Simulation summary

r²SCAN+rVV10 predicts that TlSbF₈ (space group P1̄) has a vertical energy spacing from the valence band edge to the next band below of 0.23 eV, a smallest splitting between the lowest and next conduction bands near the conduction band minimum of 3.25 eV and a smallest energy separation to the next band among states near the valence band maximum of 0.13 eV. r2SCAN predicts that NdMgNiSb₂ (space group Pmm2) has a density of 6.37 g/cm³, a formation energy with respect to competing phases of 128 meV atom⁻¹ and a density of states at the Fermi energy of 0.36 per eV per atom. HSE06 gives Ba2MgTeO6 (space group Fm-3m) a calculated band gap Eg of 3.94 eV. B3LYP-D3(BJ) gives HF with O=C(O)CC(F)(F)F as an additive (temperature 175 °C, pressure 15000 Pa) (remark: the pressure is the additive's, beside 1,000 Pa of HF) an energy of the helper-assisted saddle point on oxide of 0.20 eV.